Compound  Space group  Method  Remark  Energy of mixing from HgSe and ZnSe in the P42/mnm structure [meV/atom]
ZnHg3Se4  Amm2  r²SCAN+D3(BJ)  doubtful: it includes the strain energy of another functional's geometry  20.27